tetragonal perovskite lead titanate, Rh-for-Ti substitution (Rh_Ti)
functional: DD-RSH-CAM
remark: a charge may not be stable
q_max (stable charge states): 3 e

stibnite (antimony trisulfide), Ca-for-Sb substitution (Ca_Sb), 4c site, 6-fold coordinated by sulfur, average site–S distance 2.84 Å
functional: r2SCAN+rVV10 with HSE06 band edges
remark: a lower state may be missing; this method missed its lab check
q_max (stable charge states): 1 e
lowest stable net charge: -1 e

beta-MoSi2 [P6222], interstitial Au
functional: HSE06
remark: a lower state may be missing; a further charge may be stable; this method missed its lab check
q_max (stable charge states): 1 e
lowest stable net charge: -1 e

Al7BN8 [Cm], Ir-for-B substitution (Ir_B), atomically ordered alloy
functional: r2SCAN with HSE06 band edges
q_max (stable charge states): 2 e